{"formula": "Si at the Ta Σ3 (111) symmetric tilt GB with [11̄0] tilt axis (bcc)", "case": "0.76 nm² per solute atom", "xc": "r²SCAN", "remark": "not checked against measurements; the host has moments that may be an artifact", "E(solute at its most stable site on either fracture surface) − E(solute on a substitutional site in bulk Ta) [eV]": -1.56}